Q: What does r2SCAN give for ordered FrBa₀.₅Sr₀.₅F₃ [No. 225] (-2% isotropic strain within the (111) plane) (remark: doubtful: the cell may not be fully relaxed)?
A: The lowest optical-branch frequency at the BZ center (negative for an imaginary mode) is -69.29 cm^-1.

Q: What does mBEEF give for Ba2 Bi1 O6 Sc1 [No. 148] (+2% isotropic strain within the (0001) plane)?
A: The E(ε) − E(0) is 8.841 meV atom⁻¹ and the average in-plane normal stress (+ tensile, − compressive) is 4.936 GPa.

Q: What does HSE06 give for Sr2SiO4 [P21/m]?
A: The atomic volume is 15 Å³/atom.

Q: What does PBEsol give for Mn2CoGa [F-43m] (remark: doubtful)?
A: The density of states within about 0.2 eV of the Fermi energy is 0.296 states/eV per atom, the mean magnitude of the group velocity on the Fermi surface is 1.747 10⁵ m/s, the spin polarization near the Fermi level is 78.91 % and the max. atomic spin moment m_s is 2.585 Bohr magnetons.

Task: estimate the r2SCAN result for Pb1 Te4 Zn3 [No. 215].
Answer: lowest optical-branch frequency at the BZ center (negative for an imaginary mode) 34.89 cm^-1

Q: What does B3LYP+SOC give for Bi2 Se2 Sn1 Te2 [No. 160] (+0.8% isotropic strain within the (0001) plane) (remark: doubtful: the k-points may have missed a band edge, or a crossing of bands)?
A: The calculated smallest direct gap is 0.441 eV.

Q: What does r2SCAN give for Sc2 Se4 Sn1 [No. 227]?
A: The ρ_calc is 4.508 g/cm3, the average distance from each atom to its closest neighbor is 2.741 Å, the unit cell dimension a is 11.56 Å and the average of the 4 shortest interatomic distances from the Sn site is 2.797 Å.

Q: What does r2SCAN+D3(BJ)-ATM give for I2 K1 [No. 166] (remark: without LO-TO splitting)?
A: The highest optical phonon frequency at Γ is 158 cm^-1.

Q: What does mBEEF give for Ge1 Hg1 In2 Sr1 [No. 107]?
A: The density of states within about 0.2 eV of the Fermi energy is 0.306 states/eV per atom.

Q: What does PET-OMat-S (machine-learned potential) give for L12 Pt3Sn [Pm-3m] (+2% biaxial strain in the (001) plane, other dimensions held)?
A: The E(ε) − E(0) is 16.24 meV atom⁻¹ and the average in-plane normal stress (+ tensile, − compressive) is 7.227 GPa.

Task: estimate the HSE06 result for Mn2PtSn [F-43m] (remark: not the ground state).
Answer: atomic volume 17 Å³/atom

Task: estimate the PBEsol result for SrZn2F6 [C2/m] (+2.4% biaxial strain in the (001) plane, other dimensions held).
Answer: E(ε) − E(0) 7.205 meV atom⁻¹ and average in-plane normal stress (+ tensile, − compressive) 3.137 GPa

Task: estimate the PBEsol result for RuRh3Al4 [P4/mmm] (on the lattice of RuCo3Al4) (remark: without LO-TO splitting).
Answer: highest optical phonon frequency at Γ 486 cm^-1

Task: estimate the PET-OMAD-S (machine-learned potential) result for ordered MgS₀.₂₅Se₀.₅Te₀.₂₅ [No. 12].
Answer: lowest optical-branch frequency at the BZ center (negative for an imaginary mode) 77.84 cm^-1

Task: estimate the LDA result for Pb3 Se2 Sn3 Te4 [No. 12] (remark: doubtful: it includes the strain energy of another functional's geometry).
Answer: heat of formation -0.4 eV atom⁻¹

Task: estimate the PBEsol result for La1 Rh1 Si3 [No. 107].
Answer: density of states within about 0.2 eV of the Fermi energy 0.359 states/eV per atom

Q: What does PET-OMat-S+D3(BJ) (machine-learned potential) give for Mg1 Te1 [No. 166] (uniaxial [112̄0] strain of +2%)?
A: The E(ε) − E(0) is 1.077 meV atom⁻¹ and the uniaxial tensile stress (negative in compression) is 0.550 GPa.

Q: What does PBEsol give for Ag2 Ca1 S4 [No. 88]?
A: The heat of formation is -0.5 eV atom⁻¹.

Q: What does PBEsol give for epsilon-Co₃N (+1.5% strain along the [0001] axis, no transverse cell relaxation)?
A: The calculated bandgap energy is 0.0 eV.

Task: estimate the r2SCAN result for O4 Rb4 Ru1 [No. 12] ([100], [010] shear strain component = +1.12%).
Answer: net magnetization 0.2 μ_B/atom

Task: estimate the r2SCAN result for Cr3 Fe1 Mo2 [No. 166] (uniaxial [112̄0] strain of -1.5%).
Answer: avg. transverse strain ε_T 0.516 %

Task: estimate the r2SCAN result for Sr4Ir4AlSnSi2 [I4mm].
Answer: density of states within about 0.4 eV of the Fermi energy 0.486 states/eV per atom, highest Γ-point phonon frequency of the simulation cell 365.9 cm^-1 and alloy formation enthalpy from the P4mm parent compounds Sr₂Ir₂AlSi and Sr₂Ir₂SnSi 1.630 meV atom⁻¹

Task: estimate the r2SCAN result for Al3 Fe2 Ru1 [No. 123] (remark: doubtful: it relaxed to a cell whose proportions differ from the given one's by over 8%).
Answer: net magnetization 0.7 μ_B/atom

Task: estimate the r2SCAN result for Zn2Si [Fm-3m] (-1% biaxial strain in the (001) plane).
Answer: ρ_calc 5.333 g/cm3, average distance from each atom to its closest neighbor 2.523 Å, shortest center-to-vertex distance in the Zn coordination polyhedron 2.523 Å, largest Zn–ligand distance in the first coordination shell 2.523 Å and strain component in the direction normal to (001) 1.374 %

Task: estimate the PET-OMat-S (machine-learned potential) result for Be1 K3 P2 Rb1 [No. 160].
Answer: Voigt–Reuss–Hill shear modulus 8.48 GPa, Young's modulus (Voigt–Reuss–Hill average) 21.71 GPa, highest Γ-point phonon frequency of the simulation cell 842.0 cm^-1, alloy formation enthalpy from the R3̄m parent compounds Rb₄BeP₂ and K₄BeP₂ 5.470 meV atom⁻¹, ν_H 0.281 and polycrystalline longitudinal sound velocity 3.801 km s⁻¹

Task: estimate the PET-OMat-S (machine-learned potential) result for Hf1 Ta1 V4 [No. 216].
Answer: heat of formation 0.0 eV atom⁻¹

Q: What does WC give for Ni1 Pd2 Sn1 [No. 123]?
A: The density of states within about 0.2 eV of the Fermi energy is 0.462 states/eV per atom and the mean magnitude of the group velocity on the Fermi surface is 1.774 10⁵ m/s.

Task: estimate the r2SCAN result for CsBeAs [P-6m2].
Answer: heat of formation -0.5 eV atom⁻¹

Measurements on TiAl3 (I4/mmm) find a resistivity of 20 μΩ cm (film, approximate value).
Task: estimate the PBEsol result for D022 TiAl₃ [No. 139].
Answer: room-temperature resistivity 10 μΩ cm

Task: estimate the MACE-MPA-0+D3(BJ) (machine-learned potential) result for Al2 Br2 S1 Te1 [No. 2].
Answer: atomic volume 30 Å³/atom

Q: What does PBEsol give for ordered Ge₀.₈₇₅Si₀.₁₂₅ [No. 215]?
A: The heat of formation is 0.0 eV atom⁻¹.

Q: What does PET-OMat-S (machine-learned potential) give for Ag1 Cu1 La1 Y1 [No. 216] (remark: without LO-TO splitting)?
A: The highest optical phonon frequency at Γ is 122 cm^-1.